- trigonal Ga12Al6O2N13As3 (space group P31m), middle impurity pair: r²SCAN (remark: doubtful: the cells may differ in a second way, such as a distortion that only some of them made, so their differences needn't come from the stated change) pair association energy (negative favors association) -1.895 eV
- hexagonal CuZn15 (space group P-6m2): r²SCAN+rVV10 (remark: doubtful) average DOS within approximately ±0.4 eV of the Fermi level 0.162 states/eV per atom
- triclinic In5Ga2As7 (space group P1), neutral Ga on the In site (Ga_In) (site 5 of 5), simulation box of 28 atoms: HSE06 calculated largest energy gap near the Fermi level 0.501 eV, calculated energy separation between the highest filled and lowest empty states 0.501 eV
- tetragonal Ba3SrCa2 (110) (space group P4/mmm), 6.6 Å slab: WC average DOS within approximately ±0.2 eV of the Fermi level 1.056 states/eV per atom